Calculated properties

TbPtGa (space group Pnma)
functional: r²SCAN
volume-normalized absorption cross section of a small nanosphere in water (400–700 nm): 21 μm²/μm³
volume-normalized absorption cross section of a small nanosphere in water (700–1350 nm): 6.1 μm²/μm³